Calculated properties

Crystal  Symmetry  Method  Remark  Calculated band gap E$_{g}$ [eV]
cubic Y$_{12}$Co$_{6}$Sb  Im-3, No. 204  r2SCAN  -  0.0
trigonal Tl$_{6}$Si$_{2}$O$_{7}$  P-3, No. 147  HSE06  -  2.2
hexagonal LiBa$_{2}$AuBi$_{2}$  P-6m2, No. 187  HSE06  -  0.0
hexagonal WMo$_{3}$Te$_{4}$S$_{4}$  P-6m2, No. 187  HSE06  -  0.0
orthorhombic sodium aluminum hydroxycarbonate (NaAl(CO$_{3}$)(OH)$_{2}$)  Imma, No. 74  HSE06  -  7.1
rhombohedral AgSbSeS  R3m, No. 160  HSE06  -  1.6
monoclinic CrV$_{3}$O$_{8}$  Cm, No. 8  HSE06  -  0.7
tetragonal AcVO$_{4}$  I4$_{1}$/amd, No. 141  HSE06  -  4.7
orthorhombic Rb$_{3}$ScAs$_{2}$  Ibam, No. 72  HSE06  -  1.3
orthorhombic CaMgSnO$_{4}$  Imma, No. 74  HSE06  -  4.2
MnCo2ZnN  P4/mmm  r2SCAN  -  0.0
tetragonal PbHg$_{2}$CdF$_{8}$  I-4m2, No. 119  HSE06  -  3.4
orthorhombic Cu$_{3}$InO$_{6}$  Cmmm, No. 65  HSE06  -  1.9
monoclinic MnGa$_{2}$I$_{2}$Br$_{6}$  C2/m, No. 12  HSE06  -  3.6
triclinic C$_{12}$H$_{14}$N$_{2}$O$_{4}$Zn  P-1, No. 2  HSE06  -  2.6
hexagonal Co$_{6}$Ge$_{2}$P  P-62m, No. 189  r2SCAN  -  0.0
monoclinic Ag$_{2}$VO$_{3}$F  P2$_{1}$/c, No. 14  HSE06  -  2.9
monoclinic Rb$_{6}$Au$_{2}$Br$_{3}$Cl  C2/m, No. 12  HSE06  -  3.7
trigonal RbSn(SO$_{4}$)$_{2}$  P-3, No. 147  HSE06  -  1.2
orthorhombic Zr$_{3}$Ru  Immm, No. 71  r2SCAN  -  0.0
RbCuHF6  P1  HSE06  -  3.1
Tl2BiInCl6  R3  r2SCAN+rVV10  -  2.3
Rb2ThBr4Cl2  C2/m  r2SCAN+rVV10  -  4.6
RbErBeSe3  Cmcm  r2SCAN+rVV10  4f levels left out  2.5